Simulation summary

r2SCAN ΔSCF on r2SCAN+rVV10 geometries predicts that an F atom (bonded to Mo, and to Hf of the surface; one of 3 alike) of intact adsorbed MoF6 on hydroxylated monoclinic HfO2(-111), with 2.3 terminal OH and 2.3 bridging OH per nm² (coverage 0.76 per nm²) (remark: not checked against measurements; partly dissociated, with a bond stretched by over 18%) has a F 1s CLS vs. Mo-bonded F in gas-phase MoF6 of -3.15 eV, an initial-state component of the F 1s binding energy shift with respect to F bound to Mo in gaseous MoF6 of -2.02 eV and a final-state term of ΔBE(F 1s) vs. gas-phase MoF6 (reference F bonded to Mo) of -1.13 eV.
PBEsol ΔSCF on r2SCAN+rVV10 geometries predicts that an F atom (in F5W; bonded to W; one of 3 alike) of reacted WF6 (split into F5W (on Co and Si) and F (on Si)) on clean CoSi2(111) with the surface stacking sequence Si/Co/Si (coverage 0.91 per nm²) (remark: not checked against measurements; other products may be lower) has a BE(F 1s) + Φ(adsorbate-free surface) − BE(F 1s, F bonded to W in WF6 gas) of -3.13 eV.
r2SCAN ΔSCF on r2SCAN+rVV10 geometries gives an F atom (bonded to Si; one of 2 alike) of intact adsorbed SiF2 on clean (110)-oriented RuAl surface (coverage 1.00 per nm²) (remark: not checked against measurements) a BE(F 1s) + Φ(adsorbate-free surface) − BE(F 1s, F bonded to Si in SiF2 gas) of -3.54 eV, an initial-state term of ΔE_B(F 1s) relative to F attached to Si in SiF2 gas, after adding the work function Φ of the adsorbate-free surface of -0.79 eV and a final-state term of ΔBE(F 1s) vs. F bonded to Si in gas-phase SiF2, after adding the work function Φ of the adsorbate-free surface of -2.75 eV.
RPBE ΔSCF on r2SCAN+rVV10 geometries predicts that an F atom (bonded to C; one of 3 alike) of intact adsorbed CF3COOH on clean (001)-oriented C54 TiSi2 surface (coverage 0.64 per nm²) (remark: not checked against measurements; the thin slab distorts; the surface is metastable, as it has a lower form) has a BE(F 1s) + Φ(adsorbate-free surface) − BE(F 1s, F bonded to C in CF3COOH gas) of -2.29 eV.